[r2SCAN] trigonal TiBiSbO6 in P312, at a temperature of 300 K: a-axis lattice thermal conductivity of a single 100 nm grain = 1.8 W/(m K), b-axis κ_ph within one 100 nm crystallite = 1.8 W/(m K), lattice thermal conductivity κ_L of an individual 100 nm crystallite along the c axis = 1.7 W/(m K)
[r2SCAN] orthorhombic Al2Ga2As2O9 in Pbam, at a temperature of 600 K: lattice thermal conductivity κ_L of an individual 100 nm crystallite along the c axis = 3.6 W/(m K)
[r2SCAN] orthorhombic LiH2PO3 in Pna21, at a temperature of 300 K: a-axis lattice thermal conductivity of a single 100 nm grain = 2.2 W/(m K), b-axis κ_ph within one 100 nm crystallite = 2.4 W/(m K), lattice thermal conductivity κ_L of an individual 100 nm crystallite along the c axis = 3.2 W/(m K)
[r2SCAN] alpha-EuB2O4, at a temperature of 300 K: a-axis lattice thermal conductivity of a single 100 nm grain = 2.2 W/(m K), b-axis κ_ph within one 100 nm crystallite = 9.9 W/(m K), lattice thermal conductivity κ_L of an individual 100 nm crystallite along the c axis = 1.6 W/(m K)
[r2SCAN] monoclinic Ca4DyO10B3 in Cm, at a temperature of 300 K: lattice thermal conductivity κ_L of an individual 100 nm crystallite along the c axis = 2.0 W/(m K)
[r2SCAN+U] tetragonal Mo2YCaO8 in I-4, at a temperature of 600 K: a-axis lattice thermal conductivity of a single 100 nm grain = 1.9 W/(m K), b-axis κ_ph within one 100 nm crystallite = 1.9 W/(m K), lattice thermal conductivity κ_L of an individual 100 nm crystallite along the c axis = 1.4 W/(m K)
[r2SCAN] orthorhombic V2Cu2O7 in Fdd2, at a temperature of 300 K: a-axis lattice thermal conductivity of a single 100 nm grain = 1.4 W/(m K), b-axis κ_ph within one 100 nm crystallite = 1.2 W/(m K), lattice thermal conductivity κ_L of an individual 100 nm crystallite along the c axis = 2.0 W/(m K)